PBEsol gives Pb_{Y} in perovskite YVO3 (Pnma) (1 out of 8) an a of 5.553 Å, a lattice constant b of 7.556 Å, a c of 5.249 Å, an average bond length at the dopant site (8 nearest neighbors) of 2.594 Å and a change in average atomic volume of 0.873 %.
r2SCAN+D3(BJ) predicts that a 2D sheet of triclinic HfZr2S3Te3 (P1) (2-layer slab) has a CBM depth below vacuum of 5.0 eV.